DFT results

Q: What does HSE give for CaMgF4 (I41md)?
A: The shear modulus (Hill average) is 28.42 GPa, the Young's modulus (Hill average) is 76.00 GPa, the energy of mixing from MgF2 and CaF2 in the P42/mnm structure is 36.50 meV/atom, the Poisson's ratio (Hill average) is 0.337, the longitudinal speed of sound in a polycrystal is 6.323 km/s and the transverse speed of sound in a polycrystal is 3.136 km/s.

Task: estimate the MACE-MPA-0+D3(BJ) (machine-learned potential) result for ScAl2B3N6 (Cm).
Answer: shear modulus (Hill average) 82.23 GPa, Young's modulus (Hill average) 219.5 GPa and Poisson's ratio (Hill average) 0.335

Task: estimate the GGA-PBEsol result for CaBiSbO4 (Cm).
Answer: shear modulus (Hill average) 26.88 GPa, Young's modulus (Hill average) 68.03 GPa, highest zone-centre vibration of the computed cell 526.3 cm⁻¹, energy of mixing from CaBi2O4 and CaSb2O4 in the C2/m structure 5.834 meV/atom, Poisson's ratio (Hill average) 0.266 and longitudinal speed of sound in a polycrystal 3.665 km/s

Task: estimate the PET-MAD-S 1.6 (machine-learned potential) result for La2Os4Ga3CuC2 (I4mm).
Answer: shear modulus (Hill average) 81.56 GPa, Young's modulus (Hill average) 204.8 GPa, highest zone-centre vibration of the computed cell 647.6 cm⁻¹, Poisson's ratio (Hill average) 0.255, longitudinal speed of sound in a polycrystal 4.629 km/s and transverse speed of sound in a polycrystal 2.653 km/s

Q: What does SevenNet-l3i5 (machine-learned potential) give for RhCo2 (P4/nmm)?
A: The shear modulus (Hill average) is 103.6 GPa, the Young's modulus (Hill average) is 273.4 GPa, the elastic constant C11 is 358.6 GPa, the elastic constant C12 is 140.4 GPa, the elastic constant C13 is 239.9 GPa and the elastic constant C33 is 362.9 GPa.

Q: What does MACE-MPA-0 (machine-learned potential) give for TaNb2VN4 (P-6m2)?
A: The shear modulus (Hill average) is 138.8 GPa, the Young's modulus (Hill average) is 366.6 GPa, the elastic constant C11 is 566.8 GPa, the elastic constant C12 is 218.5 GPa, the elastic constant C13 is 206.1 GPa and the elastic constant C33 is 668.2 GPa.

Task: estimate the GGA-PBEsol result for K2CdGeO4 (I-4).
Answer: shear modulus (Hill average) 15.06 GPa, Young's modulus (Hill average) 41.08 GPa, elastic constant C11 113.2 GPa, elastic constant C12 33.38 GPa and elastic constant C13 46.77 GPa

Task: estimate the MACE-MPA-0 (machine-learned potential) result for Ir2Cu3Al5 (C2/m).
Answer: shear modulus (Hill average) 65.35 GPa, Young's modulus (Hill average) 166.4 GPa, Poisson's ratio (Hill average) 0.273, longitudinal speed of sound in a polycrystal 5.107 km/s, transverse speed of sound in a polycrystal 2.852 km/s and elastic Debye temperature 386.1 K

Q: What does r²SCAN give for Mg6Se2STe3 (P31m)?
A: The shear modulus (Hill average) is 15.77 GPa, the Young's modulus (Hill average) is 42.25 GPa, the energy of mixing from Mg2SeTe and Mg2STe in the P3m1 structure is -1.155 meV/atom, the Poisson's ratio (Hill average) is 0.339, the longitudinal speed of sound in a polycrystal is 4.354 km/s and the transverse speed of sound in a polycrystal is 2.148 km/s.

Q: What does GGA-PBEsol give for Ba2Zr3O8 (C2/m)?
A: The shear modulus (Hill average) is 40.89 GPa, the Young's modulus (Hill average) is 109.0 GPa, the Poisson's ratio (Hill average) is 0.333, the longitudinal speed of sound in a polycrystal is 5.552 km/s and the transverse speed of sound in a polycrystal is 2.777 km/s.

Q: What does PET-OMAD-S (machine-learned potential) give for Hf2Nb7C6 (P1)?
A: The shear modulus (Hill average) is 94.65 GPa, the Young's modulus (Hill average) is 245.3 GPa, the highest zone-centre vibration of the computed cell is 648.8 cm⁻¹, the energy of mixing from Hf3C2 and Nb3C2 in the R-3m structure is -17.58 meV/atom, the Poisson's ratio (Hill average) is 0.296 and the longitudinal speed of sound in a polycrystal is 5.976 km/s.

Q: What does GGA-PBEsol give for Y2VAsO8 (I-4m2)?
A: The shear modulus (Hill average) is 54.10 GPa, the Young's modulus (Hill average) is 143.4 GPa, the elastic constant C11 is 244.0 GPa, the elastic constant C12 is 45.93 GPa, the elastic constant C13 is 89.60 GPa and the elastic constant C33 is 319.7 GPa.

Task: estimate the GGA-PBEsol result for Sr4Zn4Bi3AsF4 (I4mm).
Answer: shear modulus (Hill average) 9.48 GPa, Young's modulus (Hill average) 26.69 GPa, highest zone-centre vibration of the computed cell 285.1 cm⁻¹, energy of mixing from SrZnBiF and SrZnAsF in the P4/nmm structure 11.38 meV/atom and Poisson's ratio (Hill average) 0.407

Task: estimate the CHGNet 0.3.0 (machine-learned potential) result for PdFeOTe (P4/nmm) (remark: doubtful: it relaxed to a cell whose proportions differ from the given one's by over 8%).
Answer: shear modulus (Hill average) 17.06 GPa, Young's modulus (Hill average) 47.80 GPa, elastic constant C11 117.7 GPa, elastic constant C12 97.35 GPa, elastic constant C13 53.25 GPa and elastic constant C33 100.6 GPa

Task: estimate the GGA-PBEsol result for Al2PN (Cm).
Answer: shear modulus (Hill average) 65.45 GPa, Young's modulus (Hill average) 168.1 GPa, Poisson's ratio (Hill average) 0.284, Vickers hardness (empirical estimate) 9.884 GPa and longitudinal speed of sound in a polycrystal 8.783 km/s

Task: estimate the PET-OMat-S+D3(BJ) (machine-learned potential) result for In2PSb (C2).
Answer: shear modulus (Hill average) 24.25 GPa, Young's modulus (Hill average) 62.58 GPa, Poisson's ratio (Hill average) 0.291, Vickers hardness (empirical estimate) 3.661 GPa, longitudinal speed of sound in a polycrystal 3.935 km/s and transverse speed of sound in a polycrystal 2.138 km/s

Q: What does MACE-MPA-0 (machine-learned potential) give for FeCo4Pd3Pt3Cu (Pm)?
A: The shear modulus (Hill average) is 85.97 GPa, the Young's modulus (Hill average) is 224.9 GPa, the highest zone-centre vibration of the computed cell is 227.5 cm⁻¹, the energy of mixing from FeCo4Pt6Cu and FeCo4Pd6Cu in the Pmm2 structure is -10.87 meV/atom, the Poisson's ratio (Hill average) is 0.308 and the longitudinal speed of sound in a polycrystal is 4.925 km/s.

Q: What does MACE-MPA-0 (machine-learned potential) give for LiLuS2 (I41/amd)?
A: The shear modulus (Hill average) is 38.41 GPa, the Young's modulus (Hill average) is 93.47 GPa, the elastic constant C11 is 152.6 GPa, the elastic constant C12 is 27.42 GPa, the elastic constant C13 is 23.31 GPa and the elastic constant C33 is 72.51 GPa.

Q: What does MACE-MPA-0 (machine-learned potential) give for BaSrZnSeO6 (F-43m)?
A: The shear modulus (Hill average) is 57.74 GPa, the Young's modulus (Hill average) is 149.2 GPa, the highest zone-centre vibration of the computed cell is 599.6 cm⁻¹, the Poisson's ratio (Hill average) is 0.292, the longitudinal speed of sound in a polycrystal is 5.703 km/s and the transverse speed of sound in a polycrystal is 3.091 km/s.

Q: What does MEAM (force field) give for Co4Ni2Al9 (R3)?
A: The shear modulus (Hill average) is 65.05 GPa, the Young's modulus (Hill average) is 165.4 GPa, the highest zone-centre vibration of the computed cell is 523.9 cm⁻¹, the energy of mixing from Co2Al3 and Ni2Al3 in the P-3m1 structure is 26.10 meV/atom, the Poisson's ratio (Hill average) is 0.272 and the longitudinal speed of sound in a polycrystal is 6.587 km/s.

Task: estimate the EAM (force field) result for Ni7PtCu (Fmm2).
Answer: shear modulus (Hill average) 79.48 GPa, Young's modulus (Hill average) 209.2 GPa, highest zone-centre vibration of the computed cell 284.7 cm⁻¹, energy of mixing from Ni8Cu and Pt8Cu in the I4/mmm structure -51.58 meV/atom, Poisson's ratio (Hill average) 0.316 and longitudinal speed of sound in a polycrystal 5.165 km/s

Task: estimate the HSE result for Nb4Co3IrPb4 (P-43m).
Answer: shear modulus (Hill average) 67.00 GPa, Young's modulus (Hill average) 177.3 GPa, energy of mixing from NbIrPb and NbCoPb in the F-43m structure 15.14 meV/atom, Poisson's ratio (Hill average) 0.323, longitudinal speed of sound in a polycrystal 4.678 km/s and transverse speed of sound in a polycrystal 2.391 km/s

Q: What does PET-MAD-S 1.6 (machine-learned potential) give for Ti2TaNbMo12 (I4/mmm)?
A: The shear modulus (Hill average) is 78.17 GPa, the Young's modulus (Hill average) is 203.6 GPa, the highest zone-centre vibration of the computed cell is 262.6 cm⁻¹, the energy of mixing from TiNbMo6 and TiTaMo6 in the P4/mmm structure is -0.152 meV/atom, the Poisson's ratio (Hill average) is 0.302 and the longitudinal speed of sound in a polycrystal is 5.274 km/s.

Task: estimate the r²SCAN result for Cu2SnS3 (Imm2).
Answer: shear modulus (Hill average) 29.62 GPa, Young's modulus (Hill average) 78.47 GPa, Poisson's ratio (Hill average) 0.325, longitudinal speed of sound in a polycrystal 4.908 km/s, transverse speed of sound in a polycrystal 2.501 km/s and elastic Debye temperature 307.4 K
As measured, Cu2SnS3 (high-temperature cubic, F-43m) has a longitudinal speed of sound of 4.95 km/s (polycrystal, ultrasonic). As measured, Cu2SnS3 (phase not stated) has a Debye temperature of 214 K.